1. amorphous In-Ga-Zn-O (In:Ga:Zn = 1:4:1), O atom (bonded to 3 In and 1 Ga at 2.03 to 2.23 Å), defect-free, quenched sample 7: LAK on r²SCAN geometries (remark: such values missed their lab check; a learned potential made the glass) nuclear quadrupole coupling constant C_Q of ¹⁷O 2.28 MHz
2. diamond (carbon), substitutional tin atom neighboring a substitutional magnesium atom, charge -1, spin 1/2, about C1 symmetry, nucleus: Mg with 9 C at 1.82 to 2.07 Å and 1 Sn at 2.30 Å, part of the defect, 1.82 Å from the atom with the most spin: r²SCAN on HSE06 geometries (remark: the isotropic part lacks core polarization) ²⁵Mg isotropic hyperfine coupling constant 3.09 MHz, b(²⁵Mg) = (A∥ − a)/2 -0.32 MHz
3. free-standing α-Al2O3(0001) slab (corundum, R-3c) with 7 cation layers, indexed on a 4.8 × 4.8 × 13.0 Å cell, 2×2 cell, bare, doped with 2 Mg for Al and 1 O vacancy per 78 Å² cell, dopants in the middle layers: one-shot HSE06 on r²SCAN+rVV10 orbitals and geometries (remark: not checked against measurements; the k-mesh can miss a band edge) IP (average of both sides) 7.50 eV, electron affinity χ (two-surface average) 2.20 eV, calculated bandgap energy (counting any surface states) 5.30 eV
4. Br adatom on the Mo(321) surface with an initial Br areal density of 6.3 nm⁻², 1.11 nm² cell: RPBE//rev-vdW-DF2 (remark: the same calculation in rev-vdW-DF2 missed its lab check on clean surfaces) adsorption energy E_ads (negative = bound) -2.55 eV, change in adsorption energy relative to the clean surface (positive = weaker binding) 1.24 eV
5. Ta2AlC in P63/mmc, Mg migration by the interstitial mechanism: PBEsol on r²SCAN geometries (remark: not checked against measurements) in-plane migration barrier, (001) plane 0.43 eV, upper bound on the barrier to 3D long-range migration, Em 8.77 eV, formation energy of the highest transition state for Mg migration, referenced to bulk Mg 3.41 eV
6. AlI3 adsorbed on Al/Sc-terminated Al3Sc(111) precovered with 4.3 N(CH3)2 per nm², 1.16 nm² cell: optB88-vdW//rev-vdW-DF2 (remark: the same calculation in rev-vdW-DF2 missed its lab check on clean surfaces; an adsorbed state may be short-lived) adsorption energy E_ads (negative = bound) -0.94 eV
7. tetragonal (P42/nmc) HfO2 with Nd on 6.25% of the cation sites and compensating vacancies on 1.56% of the O sites, clamped to the polar phase's (111) plane at 0% biaxial strain, in its own lowest orientation, one quasi-random Hf30Nd2O63 cell: r²SCAN+rVV10 (remark: this method missed its lab check; the tetragonal cell is distorted, and is tetragonal only on average) energy relative to the polar orthorhombic Pca2_1 film 31.2 meV per formula unit
8. a-Ga-Zn-O (cation ratio Ga:Zn = 1:2), Zn atom (bonded to 4 O at 1.91 to 2.20 Å), defect-free, quenched sample 3: r²SCAN with semicore states (remark: such values missed their lab check; a learned potential made the glass) ⁶⁷Zn quadrupolar coupling constant C_Q 21.1 MHz
9. monoclinic Al7BN8 in Cm, no. 8, cobalt interstitial, an ordered alloy: hybrid DFT (HSE06) (remark: a lower state may be missing; a charge may not be stable; this method missed its lab check) most positive stable charge state 3 e
10. hydroxylated α-Al2O3(0001) surface with 15.3 nm⁻² of bridging OH, reaction O-H* + O-Ga(OH)2* → (O)2Ga(OH)* + H2O (condensation; following O-H* + GaMe3 → O-GaMe2* + CH4 and then O-GaMe2* + H2O → O-GaMe(OH)* + CH4 and then O-GaMe(OH)* + H2O → O-Ga(OH)2* + CH4; the grafted Ga is bonded to one O and one OH of the surface), 1.37 nm² cell: rev-vdW-DF2//r²SCAN+rVV10 (remark: not checked against measurements) activation energy 0.78 eV, activation barrier for the reverse reaction, starting from the adsorbed products 0.46 eV
11. gaseous Mo(NtBu)2, name: bis(tert-butylimido)molybdenum: binary-encounter-Bethe (BEB) theory on G0W0 levels//ωB97X-D3(BJ) (remark: not checked against measurements; a ground state's spin is unsure) total ionization cross section at an incident electron energy of 50 eV 33.6 Å², total ionization cross section at an incident electron energy of 70 eV 35.1 Å², total ionization cross section at an incident electron energy of 100 eV 33.9 Å², total ionization cross section at an incident electron energy of 200 eV 26.6 Å², total ionization cross section at an incident electron energy of 500 eV 15.5 Å², total ionization cross section at an incident electron energy of 1000 eV 9.36 Å²
12. the gas-phase dissociative ionization e⁻ + BMe2(NC4H8) → BMe2 + NC4H8⁺ (rearranged) + 2 e⁻, ligand: pyrrolidino: CCSD(T)//ωB97X-D3(BJ) (remark: not checked against measurements) minimum energy thermochemically required for the reaction at 0 K 10.59 eV
13. reaction AlH(CH3)2* → Al(CH3)2* + H* on Al-terminated RuAl(100) precovered with 1.9 dmbd per nm², 1.61 nm² cell, dmbd: 2,3-dimethylbutadiene: rev-vdW-DF2 (remark: this method missed its lab check on clean surfaces' barriers) forward activation barrier from the adsorbed reactant 1.28 eV, transition-state energy relative to the gas-phase reactant -0.49 eV
14. cubic Al3GaP4 in P-43m, no. 215, platinum interstitial, an ordered alloy: r²SCAN with HSE06 band edges (remark: a lower state may be missing; such peaks were too low in GaN) luminescence band maximum for radiative capture of an electron by the defect with charge +1 1.37 eV
15. clean w-ZnO(10-10), reaction SiH2(NEt2)2 → SiH2(NEt2)* + NEt2* (dissociative adsorption), 1.34 nm² cell: RPBE//r²SCAN+rVV10 (remark: r2SCAN+rVV10 missed its lab check on barriers; a higher saddle may lie on the way; crowded by its periodic images; the saddle may be that of another motion) activation barrier from the adsorbed state 0.21 eV, relative energy of the transition state (zero = separated reactants) -0.01 eV, barrier for the reverse reaction 0.03 eV
16. amorphous-phase Ga2O3, O atom (bonded to 3 Ga; 2.37 Å from the defect) at an O vacancy holding one H (charge -1; as H on metal; the missing O was bonded to 3 Ga; nearest metals Ga at 1.5 Å, Ga at 1.7 Å, Ga at 2.0 Å, Ga at 3.1 Å and Ga at 3.3 Å): DFT (r2SCAN) (remark: not checked against measurements; a learned potential made the glass; metals trap two of the electrons; without the cell's charged background, about 0.2 eV higher per unit of positive charge; with the core hole its sign may differ) O 1s BE shift (initial state only) vs. mean O BE of the defect-free film -0.84 eV, ΔEB(O 1s, initial state) with respect to the same site in the defect-free cell -0.22 eV